{"formula": "polar orthorhombic Pca2₁ Hf0.5Zr0.5O2 with La on an Hf site paired with a vacant O site at the 180° domain wall on (110)", "case": "reversal of the tetragonal pattern without a polar-layer shift, cations ordered on alternate planes normal to c, one defect of charge +1 per 74 Å² of wall, at (0, 0, 0) and (0.25, -0.25, -0.25) of the nonpolar prototype cell, O site in 3-fold coordination", "xc": "r²SCAN+rVV10", "remark": "not checked against measurements; the defect changes its form as the wall passes; a layer can be half reversed, so the wall's places are only nominal; the wall slides freely from some places; the wall is held partway through a step, so it depends on the defects' spacing; uncorrected for its images' field, which can attract the wall", "binding energy to the wall (positive if they attract) [eV]": 0.642}
{"formula": "wurtzite GaN with Gd replacing Ga at the 180° domain wall on (21-30)", "case": "IDB*-type boundary kinked every 2½ cells, advancing by displacement of its kinks, defect in the 0 charge state, 87 Å² of wall per defect", "xc": "HSE06 on r²SCAN+rVV10 geometries", "remark": "not checked against measurements", "binding energy to the wall (positive if they attract) [eV]": 0.128, "size of its energy difference between the two domains [eV]": 0.000}
{"formula": "(Mg_Al, V_N) defect pair at the 180° domain wall parallel to (11-20) in hexagonal wurtzite AlN", "case": "inversion boundary with armchair geometry, one defect of charge +2 per 107 Å² of boundary, on sites (0.333, 0.667, 0) and (-0.333, 0.333, 0) of the nonpolar prototype cell", "xc": "PBEsol on r²SCAN+rVV10 geometries", "remark": "not checked against measurements; uncorrected for its images' field, which can attract the wall", "binding energy to the wall (positive if they attract) [eV]": 0.323, "size of its energy difference between the two domains [eV]": 0.000}
{"formula": "F in place of N at the 180° domain wall on (21-30) in wurtzite GaN", "case": "an IDB* with a kink every 2½ cells, whose step moves those kinks, charge +2, one defect per 87 Å² of wall", "xc": "r²SCAN on r²SCAN+rVV10 geometries", "remark": "not checked against measurements; uncorrected for its images' field, which can attract the wall", "binding energy to the wall (positive if they attract) [eV]": 0.348, "size of its energy difference between the two domains [eV]": 0.000}